Calculated properties

Within r²SCAN, an interstitial H atom (H_i) in InGaZnO4 (P2/m, no. 10) (host with row-type Ga–Zn order, defect in charge state q = +1) (remark: such values missed their lab check, which had only other elements) is found to have a mean initial-state Zn 2p binding energy shift of 2 atoms at 2.2 Å from the defect centre, relative to the pristine crystal of 0.65 eV, a Ga 2p XPS binding energy shift from the pristine host (initial-state approximation, one atom 2.3 Å away from the defect center) of 0.60 eV, an In 3d XPS binding energy shift from the pristine host (initial-state approximation, one atom 2.3 Å away from the defect center) of 0.47 eV and a Ga 2p XPS binding energy shift from the pristine host (initial-state approximation, one atom 3.6 Å away from the defect center) of 0.61 eV.
Substitutional Ta on the Zn site (Ta_Zn) in ZnO (in the q = +3 charge state) was studied in r²SCAN (remark: such values missed their lab check, which had only other elements), where its Zn 2p XPS binding energy shift from the pristine host (initial-state approximation, one atom 3.1 Å away from the defect center) equals 1.68 eV, its mean initial-state Zn 2p binding energy shift of 2 atoms at 3.2 Å from the defect centre, relative to the pristine crystal equals 1.68 eV, its mean initial-state Zn 2p binding energy shift of 6 atoms at 3.4 Å from the defect centre, relative to the pristine crystal equals 1.36 eV, its Zn 2p XPS binding energy shift from the pristine host (initial-state approximation, one atom 3.5 Å away from the defect center) equals 1.37 eV and its Zn 2p XPS binding energy shift from the pristine host (initial-state approximation, one atom 5.4 Å away from the defect center) equals 1.83 eV.